the [Zn(C3H2O4)2(H2O)]²⁻ dianion in the aqueous phase (trigonal bipyramidal, singlet, ligand bound by 4 carboxyl O; ligand, in any protonation state: malonate) was studied in ωB97M-V/SMD//B3LYP-D4 with no outer waters, where its ε_HOMO equals -9.618 eV, its LUMO eigenvalue (state may have diffuse character) equals 0.723 eV, its continuum solvation energy equals -768.8 kJ mol⁻¹ and its magnitude of the dipole moment with the center of mass as origin equals 6.63 D.
aqueous [Sn(OH)6]²⁻ (octahedral, singlet) was studied in ωB97M-V/SMD//B3LYP-D4 with no outer waters, where its ε_HOMO equals -9.989 eV, its LUMO eigenvalue (state may have diffuse character) equals 0.610 eV, its continuum solvation energy equals -931.0 kJ mol⁻¹ and its magnitude of the dipole moment with the center of mass as origin equals 6.10 D.
Within ωB97M-V/SMD//B3LYP-D4 with no outer waters, aqueous [Ni(C6H4NO2)(H2O)4]⁺ (octahedral, triplet, ligand bound by 1 carboxyl O and 1 ring N; ligand, in any protonation state: picolinate) is found to have an ε_HOMO of -9.919 eV, a LUMO eigenvalue (state may have diffuse character) of 0.253 eV, a continuum solvation energy of -413.7 kJ mol⁻¹ and a magnitude of the dipole moment with the center of mass as origin of 21.88 D.
Within ωB97M-V/SMD//B3LYP-D4 with no outer waters, MoO2(C4H4O6)(OH)(H2O)⁻ (aq) (distorted octahedral, singlet, ligand bound by 1 alcohol O and 1 carboxyl O, protonated at alcohol O and carboxyl O; ligand, in any protonation state: L-tartrate) is found to have an ε_HOMO of -9.839 eV, a LUMO eigenvalue (state may have diffuse character) of 0.318 eV, a continuum solvation energy of -270.2 kJ mol⁻¹ and a magnitude of the dipole moment with the center of mass as origin of 7.56 D.
C7H6O2 in aqueous solution (singlet, protonated at carboxyl O; ligand, in any protonation state: benzoate) was studied in ωB97M-V/SMD//B3LYP-D4 with no outer waters, where its ε_HOMO equals -9.615 eV, its LUMO eigenvalue (state may have diffuse character) equals 0.412 eV, its continuum solvation energy equals -26.5 kJ mol⁻¹ and its dipole moment equals 3.24 D.
the [SiO(H2SiO4)(H3SiO4)(OH)]²⁻ dianion in the aqueous phase (tetrahedral, singlet, ligand bound by 2 O, protonated at O ×5; ligand, in any protonation state: silicate) was studied in ωB97M-V/SMD//B3LYP-D4 with no outer waters, where its ε_HOMO equals -9.834 eV, its LUMO eigenvalue (state may have diffuse character) equals 0.678 eV, its continuum solvation energy equals -840.4 kJ mol⁻¹ and its magnitude of the dipole moment with the center of mass as origin equals 4.70 D.
aqueous C4H8NO4⁺ (singlet, protonated at amine N and carboxyl O ×2; ligand, in any protonation state: iminodiacetate) was studied in ωB97M-V/SMD//B3LYP-D4 with no outer waters, where its ε_HOMO equals -11.271 eV, its LUMO eigenvalue (state may have diffuse character) equals 0.778 eV, its continuum solvation energy equals -318.7 kJ mol⁻¹ and its magnitude of the dipole moment with the center of mass as origin equals 2.83 D.
Within ωB97M-V/SMD//B3LYP-D4 with no outer waters, aqueous [In(C6H5O7)(H2O)3] (octahedral, singlet, ligand bound by 1 alcohol O and 2 carboxyl O, protonated at carboxyl O; ligand, in any protonation state: citrate) is found to have an ε_HOMO of -9.616 eV, a LUMO eigenvalue (state may have diffuse character) of 0.185 eV, a continuum solvation energy of -383.9 kJ mol⁻¹ and a dipole moment of 28.88 D.
Within ωB97M-V/SMD//B3LYP-D4 with no outer waters, aqueous [Hg(C2H5NO2)(OH)]⁺ (distorted T-shaped, singlet, ligand bound by 1 amine N and 1 carboxyl O, protonated at carboxyl O; ligand, in any protonation state: glycinate) is found to have an ε_HOMO of -11.094 eV, a LUMO eigenvalue (state may have diffuse character) of 0.189 eV, a continuum solvation energy of -341.2 kJ mol⁻¹ and a magnitude of the dipole moment with the center of mass as origin of 11.24 D.
Within ωB97M-V/SMD//B3LYP-D4 with no outer waters, Ni(NH2OH)3(H2O)3²⁺ (aq) (octahedral, triplet, ligand bound by 3 amine N, protonated at O on N ×3; ligand, in any protonation state: hydroxylamine) is found to have an ε_HOMO of -10.239 eV, a LUMO eigenvalue (state may have diffuse character) of 0.572 eV, a continuum solvation energy of -838.7 kJ mol⁻¹ and a magnitude of the dipole moment with the center of mass as origin of 3.37 D.
[Zn(HSO4)(H2O)5]⁺(aq) (octahedral, singlet, ligand bound by 1 sulfuryl O, protonated at sulfuryl O; ligand, in any protonation state: sulfate) was studied in ωB97M-V/SMD//B3LYP-D4 with no outer waters, where its ε_HOMO equals -10.802 eV, its LUMO eigenvalue (state may have diffuse character) equals 0.313 eV, its continuum solvation energy equals -513.6 kJ mol⁻¹ and its magnitude of the dipole moment with the center of mass as origin equals 26.23 D.
aqueous [Cu(CHN4)(H2O)2] (T-shaped, singlet, ligand bound by 1 ring N; ligand, in any protonation state: tetrazolate) was studied in ωB97M-V/SMD//B3LYP-D4 with no outer waters (remark: a structure keeps a stray imaginary mode), where its ε_HOMO equals -9.024 eV, its LUMO eigenvalue (state may have diffuse character) equals 0.622 eV, its continuum solvation energy equals -117.5 kJ mol⁻¹ and its dipole moment equals 14.90 D.
C8H6O4 in aqueous solution (singlet, protonated at carboxyl O ×2; ligand, in any protonation state: phthalate) was studied in ωB97M-V/SMD//B3LYP-D4 with no outer waters, where its ε_HOMO equals -9.762 eV, its LUMO eigenvalue (state may have diffuse character) equals 0.223 eV, its continuum solvation energy equals -55.5 kJ mol⁻¹ and its dipole moment equals 5.25 D.
aqueous [Ni(C7H5N2)(H2O)5]⁺ (octahedral, triplet, ligand bound by 1 ring N; ligand, in any protonation state: benzimidazole) was studied in ωB97M-V/SMD//B3LYP-D4 with no outer waters, where its ε_HOMO equals -8.168 eV, its LUMO eigenvalue (state may have diffuse character) equals 0.496 eV, its continuum solvation energy equals -398.5 kJ mol⁻¹ and its magnitude of the dipole moment with the center of mass as origin equals 19.76 D.
Bi(NO3)(H2O)7²⁺ (aq) (square antiprismatic, singlet, ligand bound by 1 O; ligand, in any protonation state: nitrate) was studied in ωB97M-V/SMD//B3LYP-D4 with no outer waters, where its ε_HOMO equals -10.468 eV, its LUMO eigenvalue (state may have diffuse character) equals 0.313 eV, its continuum solvation energy equals -1024.4 kJ mol⁻¹ and its magnitude of the dipole moment with the center of mass as origin equals 21.10 D.
aqueous [Au(C6H5N3)(H2O)]⁺ (linear, singlet, ligand bound by 1 ring N, protonated at ring N; ligand, in any protonation state: benzotriazole) was studied in ωB97M-V/SMD//B3LYP-D4 with no outer waters, where its ε_HOMO equals -9.357 eV, its LUMO eigenvalue (state may have diffuse character) equals 0.089 eV, its continuum solvation energy equals -247.0 kJ mol⁻¹ and its magnitude of the dipole moment with the center of mass as origin equals 2.08 D.
the aqueous [Ta(C6H6O7)(OH)3(H2O)] complex (distorted octahedral, singlet, ligand bound by 1 alcohol O and 1 carboxyl O, protonated at carboxyl O ×2; ligand, in any protonation state: citrate) was studied in ωB97M-V/SMD//B3LYP-D4 with no outer waters, where its ε_HOMO equals -10.165 eV, its LUMO eigenvalue (state may have diffuse character) equals 0.661 eV, its continuum solvation energy equals -185.0 kJ mol⁻¹ and its dipole moment equals 11.49 D.
Within ωB97M-V/SMD//B3LYP-D4 with no outer waters, MoO2(C2H2O4)(C2O4)(OH)⁻ (aq) (distorted octahedral, singlet, ligand bound by 3 carboxyl O, protonated at carboxyl O ×2; ligand, in any protonation state: oxalate) is found to have an ε_HOMO of -10.229 eV, a LUMO eigenvalue (state may have diffuse character) of -0.224 eV, a continuum solvation energy of -269.4 kJ mol⁻¹ and a magnitude of the dipole moment with the center of mass as origin of 13.96 D.
Within ωB97M-V/SMD//B3LYP-D4 with no outer waters, the [Cu(C6H6NO6)(H2O)]²⁻ dianion in the aqueous phase (roughly tetrahedral, singlet, ligand bound by 1 amine N and 2 carboxyl O; ligand, in any protonation state: nitrilotriacetate) is found to have an ε_HOMO of -7.629 eV, a LUMO eigenvalue (state may have diffuse character) of 0.815 eV, a continuum solvation energy of -751.5 kJ mol⁻¹ and a magnitude of the dipole moment with the center of mass as origin of 3.56 D.
Within ωB97M-V/SMD//B3LYP-D4 with no outer waters, [Cu(C2H2N3)(H2O)5]⁺(aq) (octahedral, doublet, ligand bound by 1 ring N; ligand, in any protonation state: 1,2,4-triazole) is found to have an ε_HOMO of -9.614 eV, a LUMO eigenvalue (state may have diffuse character) of -0.676 eV, a continuum solvation energy of -367.1 kJ mol⁻¹ and a magnitude of the dipole moment with the center of mass as origin of 16.45 D.
Within ωB97M-V/SMD//B3LYP-D4 with no outer waters, the [CrF3(OH)2(H2O)]²⁻ dianion in the aqueous phase (octahedral, quartet) is found to have an ε_HOMO of -8.685 eV, a LUMO eigenvalue (state may have diffuse character) of 0.860 eV, a continuum solvation energy of -986.8 kJ mol⁻¹ and a magnitude of the dipole moment with the center of mass as origin of 9.59 D.
Within ωB97M-V/SMD//B3LYP-D4 with no outer waters, Hg(C3H4N2)(H2O)5²⁺ (aq) (distorted octahedral, singlet, ligand bound by 1 ring N, protonated at ring N; ligand, in any protonation state: pyrazole) is found to have an ε_HOMO of -10.084 eV, a LUMO eigenvalue (state may have diffuse character) of -0.085 eV, a continuum solvation energy of -819.4 kJ mol⁻¹ and a magnitude of the dipole moment with the center of mass as origin of 6.94 D.
[Fe(C5H5N)(H2O)5]³⁺ in aqueous solution (octahedral, sextet, ligand bound by 1 ring N; ligand, in any protonation state: pyridine) was studied in ωB97M-V/SMD//B3LYP-D4 with no outer waters, where its ε_HOMO equals -10.325 eV, its LUMO eigenvalue (state may have diffuse character) equals -2.618 eV, its continuum solvation energy equals -1780.1 kJ mol⁻¹ and its magnitude of the dipole moment with the center of mass as origin equals 15.22 D.
Within ωB97M-V/SMD//B3LYP-D4 with no outer waters, the aqueous [Zn(S2O3)(H2O)5] complex (octahedral, singlet, ligand bound by 1 S; ligand, in any protonation state: thiosulfate) is found to have an ε_HOMO of -8.768 eV, a LUMO eigenvalue (state may have diffuse character) of 0.396 eV, a continuum solvation energy of -319.6 kJ mol⁻¹ and a dipole moment of 29.40 D.
Within ωB97M-V/SMD//B3LYP-D4 with no outer waters, aqueous [Pt(OH)2(H2O)4]²⁺ (octahedral, singlet) is found to have an ε_HOMO of -10.974 eV, a LUMO eigenvalue (state may have diffuse character) of -1.041 eV, a continuum solvation energy of -996.5 kJ mol⁻¹ and a magnitude of the dipole moment with the center of mass as origin of 1.99 D.
the aqueous [Cu(SO4)2]³⁻ ion (linear, singlet, ligand bound by 2 sulfuryl O; ligand, in any protonation state: sulfate) was studied in ωB97M-V/SMD//B3LYP-D4 with no outer waters, where its ε_HOMO equals -8.654 eV, its LUMO eigenvalue (state may have diffuse character) equals 0.848 eV, its continuum solvation energy equals -1616.9 kJ mol⁻¹ and its magnitude of the dipole moment with the center of mass as origin equals 6.65 D.
Within ωB97M-V/SMD//B3LYP-D4 with no outer waters, aqueous [Ce(C2H5NO2)(OH)(H2O)5]³⁺ (distorted dodecahedral, singlet, ligand bound by 2 carboxyl O, protonated at amine N; ligand, in any protonation state: glycinate) is found to have an ε_HOMO of -11.445 eV, a LUMO eigenvalue (state may have diffuse character) of -2.126 eV, a continuum solvation energy of -1715.1 kJ mol⁻¹ and a magnitude of the dipole moment with the center of mass as origin of 15.08 D.
the C10H9N2 monocation in an aqueous medium (singlet, protonated at ring N; ligand, in any protonation state: 2,2′-bipyridine) was studied in ωB97M-V/SMD//B3LYP-D4 with no outer waters, where its ε_HOMO equals -9.412 eV, its LUMO eigenvalue (state may have diffuse character) equals -0.605 eV, its continuum solvation energy equals -214.5 kJ mol⁻¹ and its magnitude of the dipole moment with the center of mass as origin equals 4.76 D.
[Co(C2O4)(H2O)4]⁺(aq) (octahedral, singlet, ligand bound by 2 carboxyl O; ligand, in any protonation state: oxalate) was studied in ωB97M-V/SMD//B3LYP-D4 with no outer waters, where its ε_HOMO equals -10.360 eV, its LUMO eigenvalue (state may have diffuse character) equals -0.834 eV, its continuum solvation energy equals -526.1 kJ mol⁻¹ and its magnitude of the dipole moment with the center of mass as origin equals 26.22 D.
Within ωB97M-V/SMD//B3LYP-D4 with no outer waters, Ru(C5H7O2)(H2O)4²⁺ (aq) (octahedral, doublet, ligand bound by 2 carbonyl O; ligand, in any protonation state: acetylacetonate) is found to have an ε_HOMO of -9.321 eV, a LUMO eigenvalue (state may have diffuse character) of -1.329 eV, a continuum solvation energy of -864.0 kJ mol⁻¹ and a magnitude of the dipole moment with the center of mass as origin of 11.15 D.
[Y(NH2OH)(H2O)7]³⁺ in aqueous solution (square antiprismatic, singlet, ligand bound by 1 O on N, protonated at amine N; ligand, in any protonation state: hydroxylamine) was studied in ωB97M-V/SMD//B3LYP-D4 with no outer waters, where its ε_HOMO equals -10.802 eV, its LUMO eigenvalue (state may have diffuse character) equals 0.257 eV, its continuum solvation energy equals -1786.5 kJ mol⁻¹ and its magnitude of the dipole moment with the center of mass as origin equals 6.88 D.
aqueous [Fe(HCO3)(OH)(H2O)4]⁺ (octahedral, sextet, ligand bound by 1 O, protonated at O; ligand, in any protonation state: carbonate) was studied in ωB97M-V/SMD//B3LYP-D4 with no outer waters, where its ε_HOMO equals -10.886 eV, its LUMO eigenvalue (state may have diffuse character) equals -1.221 eV, its continuum solvation energy equals -406.5 kJ mol⁻¹ and its magnitude of the dipole moment with the center of mass as origin equals 15.89 D.